With PBE+D3(BJ), we obtain for CuInI4 (copper indium iodide) (P-3m1) (under biaxial strain of -2.4% in the (0001) plane) a perpendicular strain ε_⊥ along the (0001) normal of 2.318 %. With DFT (PBEsol), we obtain for HfNbCN (R3m) (under biaxial strain of +3% in the (0001) plane) a perpendicular strain ε_⊥ along the (0001) normal of -2.243 %. With r2SCAN meta-GGA, we obtain for Zr3Si3N8 (R3) (+2.4% biaxial strain in the (0001) plane) a perpendicular strain ε_⊥ along the (0001) normal of -1.328 %. Calculations on 21R-silicon carbide (R3m) (under biaxial strain of -1.6% in the (0001) plane) with DFT (PBE) yield a perpendicular strain ε_⊥ along the (0001) normal of 0.318 %. Calculations on intermetallic MnFe5 (P-3m1) (under biaxial strain of +0.75% in the (0001) plane) with DFT (PBEsol) yield a perpendicular strain ε_⊥ along the (0001) normal of -0.456 %. Calculations on Mo4S4Se3Te (P3m1) (under biaxial strain of +2.25% in the (0001) plane) with PBE+D3(BJ) yield a perpendicular strain ε_⊥ along the (0001) normal of -0.811 %. Calculations on In4AlP2Sb3 (R3m) (under biaxial strain of +2.25% in the (0001) plane) with DFT (PBEsol) yield a perpendicular strain ε_⊥ along the (0001) normal of -1.334 %. With DFT (PBEsol), we obtain for intermetallic CoAgCuPd (P3m1) (under biaxial strain of +0.8% in the (0001) plane) a perpendicular strain ε_⊥ along the (0001) normal of -0.725 %. Calculations on CaCo2Zn9 (P6/mmm) (-3.6% biaxial strain in the (0001) plane) with DFT (PBEsol) yield a perpendicular strain ε_⊥ along the (0001) normal of 7.976 %. Calculations on In4Se3S (P3m1) (under biaxial strain of +2% in the (0001) plane) with PBE+D3(BJ) yield a perpendicular strain ε_⊥ along the (0001) normal of -1.418 %. Calculations on Bi2Sb2SeTe5 (R3m) (under biaxial strain of -1.5% in the (0001) plane) with PBE+D3(BJ) yield a perpendicular strain ε_⊥ along the (0001) normal of 1.644 %. With DFT (PBE), we obtain for Al2NP (R3m) (under biaxial strain of +1.5% in the (0001) plane) a perpendicular strain ε_⊥ along the (0001) normal of -0.612 %. With DFT (PBEsol), we obtain for ScInAlN3 (scandium indium aluminum nitride) (P3m1) (under biaxial strain of -1% in the (0001) plane) a perpendicular strain ε_⊥ along the (0001) normal of 0.452 %. With DFT (PBE), we obtain for ScInGaAlO6 (R3) (under biaxial strain of -1.5% in the (0001) plane) a perpendicular strain ε_⊥ along the (0001) normal of 1.160 %. With r2SCAN meta-GGA, we obtain for LaLuAl2O6 (lanthanum lutetium aluminum oxide) (R32) (under biaxial strain of -1.2% in the (0001) plane) a perpendicular strain ε_⊥ along the (0001) normal of 0.588 %. With DFT (PBEsol), we obtain for ZrTa4C5 (R-3m) (+3% biaxial strain in the (0001) plane) a perpendicular strain ε_⊥ along the (0001) normal of -2.049 %.